DFT results

compound & space group & case & method & e²qQ/h for ¹⁷O [MHz] & N↑ − N↓ in the atom's Voronoi cell [electrons] \\
\hline
monoclinic HfO2 & P21/c & Ca on Hf's site next to N on O's site, charge -2, spin 1/2, on the O site with 4 Hf at a mean 2.20 Å, about C1 symmetry, nucleus: O with 3 Hf at 2.04 to 2.17 Å, 2.77 Å from the atom with the most spin & r²SCAN on HSE06 geometries & -0.58 & 0.036 \\